formula; space group; system; functional; result
orthorhombic YTe3; Cmcm, #63; -; r2SCAN+rVV10; "mass density 6.50 g/cm3; energy above the lowest-energy combination of other phases -26 meV/atom; cohesive energy 4.03 eV/atom; electronic DOS g(EF) 0.20 per eV per atom"
tetragonal CdPd4Si2; P42/mnm, #136; (201) surface plane; r2SCAN; WF 4.66 eV
trigonal Ti2GeO6; P-31m, #162; -; G0W0@r2SCAN (with r2SCAN's spin-orbit coupling added); "theoretical lowest direct G₀W₀ quasiparticle gap including SOC 3.56 eV; theoretical energy of the minimum direct gap above Eg in G₀W₀ with SO coupling 0.70 eV"
orthorhombic GaCa2SbN4; Pmn21, #31; -; HSE06; magnetization M 0.00 Bohr magnetons per atom